{"compound": "Si", "space_group": "Fd3̄m", "system": "V substituting for Si at the Lomer dislocation, Burgers vector 1/2⟨110⟩, line along ⟨110⟩, glide plane (001), core structure: 5/7 ring, one defect per 15.4 Å of line", "method": "HSE06 on r²SCAN geometries", "remark": "the same calculation in r2SCAN missed its lab check; the crystal between the cell's cores is strongly sheared", "Eb to the dislocation (Eb > 0 attractive), EF − E_VBM = 0.23 eV [eV]": 1.29, "Eb to the dislocation (Eb > 0 attractive), EF − E_VBM = 0.93 eV [eV]": 1.30}
{"compound": "W", "space_group": "Im3̄m", "system": "Os_W at the 1/2⟨111⟩ edge dislocation, dislocation with b = 1/2⟨111⟩ lying along ⟨112⟩ in the (110) slip plane, defect–image distance 7.7 Å along the line", "method": "r²SCAN on PBEsol geometries", "remark": "this method missed its lab check", "binding energy to the dislocation (positive = attractive) [eV]": 1.18}
{"compound": "GaAs", "space_group": "F4̄3m", "system": "interstitial Cu at the core of the 90° Shockley partial dislocation with Ga core atoms, Burgers vector 1/6⟨112⟩, line along ⟨110⟩, glide plane (111), core structure: glide set, with the double-period reconstruction, one defect per 16.0 Å of line", "method": "r²SCAN", "remark": "this method missed its lab check in Si; includes the potential of a charged line, which depends on the cell", "segregation energy to the dislocation for charge state +1, sign chosen so that positive means attraction [eV]": 0.98}
{"compound": "Mo", "space_group": "Im3̄m", "system": "substitutional Ta on the Mo site at the 1/2⟨111⟩ screw dislocation, 1/2⟨111⟩ dislocation, line along ⟨111⟩, one defect every 8.1 Å along the dislocation", "method": "r²SCAN on PBEsol geometries", "remark": "this method missed its lab check in other metals; only the best place tried, as it's hardly bound or is repelled", "binding energy to the dislocation (positive = attractive) [eV]": 0.01}
{"compound": "GaN", "space_group": "P63mc", "system": "Si on Ga's site at the threading mixed (a+c) dislocation, Burgers vector 1/3⟨11-23⟩, line along [0001], glide plane (1-100), lowest core structure found, one defect per 10.4 Å of line", "method": "HSE06 on r²SCAN geometries", "remark": "the same calculation in r2SCAN missed its lab check in Si; the core shifts or is rebuilt, so it depends on the defects' spacing; may not be converged with the cell's size; the clean core glided as it trapped holes", "Eb to the dislocation (Eb > 0 attractive), EF − E_VBM = 1 eV [eV]": 1.02, "Eb to the dislocation (Eb > 0 attractive), EF − E_VBM = 2.79 eV [eV]": 1.64}
{"compound": "Ta", "space_group": "Im3̄m", "system": "substitutional Sn on the Ta site at the 1/2⟨111⟩ screw dislocation, 1/2⟨111⟩ dislocation, line along ⟨111⟩, one defect every 8.5 Å along the dislocation", "method": "r²SCAN on PBEsol geometries", "remark": "this method missed its lab check", "binding energy to the dislocation (positive = attractive) [eV]": 0.12}
{"compound": "Cu", "space_group": "Fm-3m", "system": "interstitial N at the 1/2⟨110⟩ 60° dislocation, Burgers vector 1/2⟨110⟩, line along ⟨110⟩, glide plane (111), one defect per 7.6 Å of line", "method": "RPBE on PBEsol geometries", "remark": "the same calculation in r2SCAN missed its lab check", "binding energy to the dislocation (positive = attractive) [eV]": 0.37}
{"compound": "SiC", "space_group": "P63mc", "system": "V on Si's site at the C core of the basal 90° Shockley partial, 4H polytype, Burgers vector 1/3⟨1-100⟩, line along ⟨11-20⟩, glide plane (0001), core structure: glide set, with the double-period reconstruction, one defect per 12.3 Å of line", "method": "HSE06 on r²SCAN geometries", "remark": "the same calculation in r2SCAN missed its lab check in Si", "Eb to the dislocation (Eb > 0 attractive), EF − E_VBM = 0.49 eV [eV]": 0.56, "Eb to the dislocation (Eb > 0 attractive), EF − E_VBM = 2.91 eV [eV]": 0.98}
{"compound": "Ge", "space_group": "Fd3̄m", "system": "Ge-site B at a perfect (undissociated) screw dislocation, Burgers vector 1/2⟨110⟩, line along ⟨110⟩, core structure: glide set, reconstructed with a double period, one defect per 16.1 Å of line", "method": "dielectric-dependent r²SCAN hybrid on r²SCAN geometries", "remark": "the same calculation in r2SCAN missed its lab check in Si; an electronic state is unsure", "segregation energy to the dislocation for charge state -1, sign chosen so that positive means attraction [eV]": 0.07}
{"compound": "Ir", "space_group": "Fm3̄m", "system": "V solute substituting for Ir at the edge dislocation with Burgers vector 1/2⟨110⟩, dislocation with b = 1/2⟨110⟩ lying along ⟨112⟩ in the (111) slip plane, defect–image distance 9.4 Å along the line", "method": "GGA-PBEsol", "remark": "the same calculation in r2SCAN missed its lab check in other metals", "binding energy to the dislocation (positive = attractive) [eV]": 0.25}
{"compound": "Rh", "space_group": "Fm3̄m", "system": "Ir_Rh at the 1/2⟨110⟩ edge dislocation, dislocation with b = 1/2⟨110⟩ lying along ⟨112⟩ in the (111) slip plane, defect–image distance 9.3 Å along the line", "method": "r²SCAN on PBEsol geometries", "remark": "this method missed its lab check in other metals; only the best place tried, as it's hardly bound or is repelled", "binding energy to the dislocation (positive = attractive) [eV]": 0.01}
{"compound": "Ru", "space_group": "P6₃/mmc", "system": "V_Ru at the ⟨a⟩-type edge dislocation on the prismatic plane, b = 1/3⟨11-20⟩, ξ ∥ [0001], gliding on (11̄00), periodic images of the defect 8.5 Å apart along the line", "method": "RPBE on PBEsol geometries", "remark": "the same calculation in r2SCAN missed its lab check in other metals", "binding energy to the dislocation (positive = attractive) [eV]": 1.85}